{"formula": "gaseous Ru(CO)4(OH2)", "case": "name: aquatetracarbonylruthenium", "xc": "binary-encounter-Bethe (BEB) theory on G0W0 levels//ωB97X-D3(BJ)", "remark": "not checked against measurements", "total electron-impact ionization cross section at 50 eV [Å²]": 18.9, "total electron-impact ionization cross section at 70 eV [Å²]": 20.7, "total electron-impact ionization cross section at 100 eV [Å²]": 20.9, "total electron-impact ionization cross section at 200 eV [Å²]": 17.6, "total electron-impact ionization cross section at 500 eV [Å²]": 10.9, "total electron-impact ionization cross section at 1000 eV [Å²]": 6.73}
{"formula": "monoclinic HfO2", "case": "complex of a Sn-on-Hf substitution and a Ca-on-Hf substitution (Sn_Hf–Ca_Hf), charge -1, spin 1/2, about C1 symmetry, nucleus: Sn with 6 O at 2.00 to 2.13 Å, part of the defect, 2.0 Å from the atom with the most spin", "xc": "r²SCAN on HSE06 geometries", "remark": "this charge is never the stable one; the isotropic part lacks core polarization", "isotropic ¹¹⁹Sn hyperfine coupling a [MHz]": 123, "axial ¹¹⁹Sn hyperfine coupling b (A∥ = a + 2b) [MHz]": 5.23}
{"formula": "β-Ga2O3", "case": "complex of an In-on-Ga substitution and a Ca-on-Ga substitution (In_Ga–Ca_Ga), charge 0, spin 1/2, on the Ga site with 6 O at a mean 2.00 Å and the Ga site with 6 O at a mean 2.00 Å, about C1 symmetry, nucleus: Ca with 6 O at 2.14 to 2.32 Å, part of the defect, 2.32 Å from the atom with the most spin", "xc": "HSE06 hybrid DFT", "quadrupole coupling eQVzz/h of ⁴³Ca [MHz]": -4.09, "field-gradient asymmetry η": 0.45, "net spin on the atom (in its Voronoi cell) [electrons]": -0.001, "net s spin on the atom (in its PAW sphere) [electrons]": -0.001, "net d spin on the atom (in its PAW sphere) [electrons]": -0.002}
{"formula": "Si(100)-(2×1):Br with one Br per dimer atom", "case": "etch step (*Si)2(*SiBr)SiBr + H2O(g) + H2O(g) → (*Si)2(*SiBr)Si(OH) + HBr(g) + H2O(g) (H2O replacing Br, with a second H2O as the proton's relay), computational cell spanning 1.18 nm² in the surface plane", "xc": "HSE06-D3(BJ)//r²SCAN+rVV10", "remark": "r2SCAN+rVV10 missed its lab check on barriers", "activation barrier (from the adsorbed state) [eV]": 0.69, "transition-state energy (relative to the separated reactants) [eV]": 0.12, "reverse barrier (from the adsorbed products) [eV]": 0.57, "overall barrier (largest rise from any state to a later one, desorption included) [eV]": 0.88}
{"formula": "quartz (O2Si)", "sg": "P3221", "case": "complex of the K interstitial and a C-on-O substitution (K_i–C_O), spin state with total moment 0 μB for defect charge +3 and 1 μB for defect charge +2", "xc": "DD-r²SCAN", "remark": "it has rearranged away from the named sites; the same atoms are lower as another defect; the pair isn't bound at some charges; an unsure charge correction", "mass-weighted displacement ΔQ between the charge states (+3/+2) [amu^½ Å]": 9.73, "largest displacement of an atom between the charge states (+3/+2) [Å]": 0.74}
{"formula": "a-InGaZnO4 (6.9 OH/nm²)", "case": "band of the Ga-O stretch of O bonded to Al, Ga and In (mixed with the Al-O stretch of O bonded to Al, Ga and In; skeletal bend at In bonded to five O; one mode per cell) at the reacting site before the step O-H* + O-AlMe2* → (O)2AlMe* + CH4 (earlier: AlMe3 monomer binds at O-H and loses Me as CH4), cell covering 1.2 square nanometres", "xc": "r²SCAN+rVV10", "remark": "such values missed their lab check in r2SCAN+rVV10; one small patch, and a learned potential made the glass; noisy force constants", "harmonic wavenumber [cm-1]": 779, "harmonic wavenumber with D in place of H [cm-1]": 786}
{"formula": "isolated Co adatom on the clean, W-terminated WC(0001) surface", "xc": "r²SCAN+rVV10", "remark": "this method missed its lab check on metal adatoms", "adsorption energy from the free atom (negative if bound) [eV]": -4.437}
{"formula": "interstitial H near the interface of Al2O3 on cation-terminated In0.5Ga0.5As(001)", "case": "0.1 Å into the amorphous Al2O3 from interface 1, the upper cation-terminated (001) face of In0.5Ga0.5As against Al2O3, bonded to 1 O at charge +1, bonded to 1 O at charge -1, Fermi level at the VBM of In0.5Ga0.5As, against H2 molecules", "xc": "HISS", "remark": "one site in one model; not checked against measurements", "formation energy (charge +1) [eV]": -0.86}
{"formula": "the aqueous reaction H2O2 + H8O6Si4 (SMILES O[Si]1(O)O[SiH2]O[SiH2]O[SiH2]O1) → Si(OH)2(OOH)(OSiH2OSiH2OSiH2OH)", "case": "undissociated molecules at 1 mol/L in pure water, no explicit solvent", "xc": "ωB97M-V/C-PCM//B3LYP-D4", "remark": "checked against only a few measurements", "Gibbs energy of reaction at 25 °C [kJ/mol]": 51.6}
{"formula": "amorphous mixed oxide of indium, gallium and zinc in the atomic proportions 1:2:1", "case": "O atom (bonded to 1 Ga and 2 Zn; to 1 In, 1 Ga and 2 Zn without the defect; 3.47 Å from the defect) at interstitial H (charge -1; as a hydroxyl; nearest metals In at 2.5 Å, Zn at 2.6 Å, In at 2.7 Å, In at 2.7 Å and Zn at 2.8 Å)", "xc": "HSE06 on r²SCAN geometries", "remark": "such values missed their lab check; a learned potential made the glass; it may ionize in a larger cell; metals trap two of the electrons, and in HSE06 such forms are almost never as stable as charge +1; includes a lasting rearrangement of the glass", "quadrupole coupling C_Q of ¹⁷O [MHz]": -4.87}
{"formula": "zinc blende CdS", "case": "Au interstitial (Au_i), μ_i = μ_i(pure element) for every species", "xc": "r²SCAN with HSE06 band edges", "remark": "a lower state may be missing; not checked against measurements", "formation energy with Fermi level in mid gap [eV]": 1.03, "most stable charge with Fermi level in mid gap [e]": 1}
{"formula": "HfO2/SiO2 on a (110)-oriented silicon substrate", "case": "O atom (bonded to 1 H at 1.00 Å, 1 Si at 1.70 Å and 1 Hf at 2.26 Å; bonded to the added H; at the SiO2/HfO2 interface nearest the channel's lower face) at interstitial H (charge +1; 0.2 Å into the amorphous SiO2 from the SiO2/HfO2 interface nearest the channel's lower face) in a stack", "xc": "PBEsol ΔSCF on HSE06 geometries", "remark": "atoms' shifts narrowly missed their lab check; one small model of the interface", "core-level O 1s binding-energy shift (relative to the same atom without the defect) [eV]": 1.79, "initial-state part of the O 1s shift (relative to the same atom without the defect) [eV]": 1.22, "final-state (screening) part of the O 1s shift (relative to the same atom without the defect) [eV]": 0.57}